DFT results

Crystal & Symmetry & Functional & Remark & Result \\
\hline
ZrRuPtSi2 & I-4m2 & GGA-PBEsol & - & lattice constant a 3.936 Å; lattice constant c 9.915 Å; density 9.590 g/cm³; mean distance to the nearest neighbour 2.471 Å \\
Zr2TaHfN4 & P-6m2 & MACE-MPA-0 (machine-learned potential) & without LO-TO splitting & highest zone-center phonon frequency 623 cm⁻¹ \\